According to GGA-PBEsol, orthorhombic AgAuS (Cmcm) (remark: doubtful) has an average nearest-neighbour interatomic distance of 2.405 angstrom. According to GGA-PBE, HfZrO4 (P-4m2) (+3% uniaxial strain along [001], other dimensions held) has an average nearest-neighbour interatomic distance of 2.063 angstrom, a shortest Hf–neighbor distance in the first coordination shell of 2.057 angstrom and a distance from hafnium to the furthest atom in its first coordination sphere of 2.057 angstrom. At the GGA-PBE level, monoclinic NbWV2O8 (P2/m) (+2% uniaxial strain along [100], other dimensions held) shows an average nearest-neighbour interatomic distance of 1.982 angstrom, a shortest V–neighbor distance in the first coordination shell of 1.968 angstrom and a distance from vanadium to the furthest atom in its first coordination sphere of 2.052 angstrom. According to GGA-PBE, trigonal TiSnSi2O8 (P3) (on the lattice of GeSnSi2O8) has an average nearest-neighbour interatomic distance of 1.703 angstrom and an average of the 4 shortest interatomic distances from the Ti site of 1.807 angstrom. According to GGA-PBE, spinel Co3S4 (+1.5% biaxial strain in the (001) plane, other dimensions held) has an average nearest-neighbour interatomic distance of 2.193 angstrom, a shortest S–neighbor distance in the first coordination shell of 2.160 angstrom and a distance from sulfur to the furthest atom in its first coordination sphere of 2.284 angstrom. According to r²SCAN, Hf6CN5 (C2/m) (+1.6% uniaxial strain along [100], other dimensions held) has an average nearest-neighbour interatomic distance of 2.254 angstrom, a shortest Hf–neighbor distance in the first coordination shell of 2.247 angstrom and a distance from hafnium to the furthest atom in its first coordination sphere of 2.350 angstrom. At the GGA-PBE level, TaNbC2 (P-6) (+2.25% uniaxial strain along [0001], other dimensions held) shows an average nearest-neighbour interatomic distance of 2.182 angstrom, a shortest Ta–neighbor distance in the first coordination shell of 2.157 angstrom and a distance from tantalum to the furthest atom in its first coordination sphere of 2.225 angstrom. According to GGA-PBE, tetragonal PdCuTi4 (P4/mmm) (on the lattice of PdCuAl4) has an average nearest-neighbour interatomic distance of 2.534 angstrom and an average of the 10 shortest interatomic distances from the Ti site of 2.791 angstrom. At the r²SCAN level, tetragonal CoNi4Si10 (I4/m) (+4.5% shear strain between [001] and [100]) shows an average nearest-neighbour interatomic distance of 2.292 angstrom, a shortest Si–neighbor distance in the first coordination shell of 2.280 angstrom and a distance from silicon to the furthest atom in its first coordination sphere of 2.349 angstrom. At the r2SCAN+D3(BJ) level, trigonal ordered TiS0.25Se1.75 (P3m1) (on the lattice of Mo4SSe7) shows an average nearest-neighbour interatomic distance of 2.496 angstrom and an average of the 6 shortest interatomic distances from the Ti site of 2.503 angstrom. At the GGA-PBEsol level, a sheet of PbPSe3 shows an average nearest-neighbour interatomic distance of 2.378 angstrom, a distance between the outermost atomic planes of 3.499 angstrom, a unit-cell parameter a of 6.848 angstrom and an avg. 1NN shell distance (Se site) of 2.210 angstrom. At the r²SCAN level, orthorhombic Ag2SO4 (-3% biaxial strain in the (100) plane, other dimensions held) shows an average nearest-neighbour interatomic distance of 1.705 angstrom, a shortest S–neighbor distance in the first coordination shell of 1.477 angstrom and a distance from sulfur to the furthest atom in its first coordination sphere of 1.477 angstrom.